Calculated properties

According to HSE06 ΔSCF on r2SCAN+rVV10 geometries, a surface Si atom (bonded to 2 Si, and to 2 F of the adsorbate; 0.6 Å above the adsorbate-free surface's top heavy atom) beside reacted F2 (split into 2 × F (on Si)) on Si(111) slab with every first-layer Si singly terminated by H (coverage 0.87 per nm²) (remark: other products may be lower) has an E$_B$(Si 2p3/2) (adsorbate-free surface E$_{vac}$ = 0, calibrated to one experimental line) of 106.22 eV and an E$_B$(Si 2p3/2) − E$_B$(substrate Si 2p3/2) of 2.16 eV.